Computed values

- germanium(II) iodide (P6_3mc, No. 186), in the GeAt2 lattice: HSE (remark: doubtful) hole mass (harmonic mean over directions) 1.546 m_e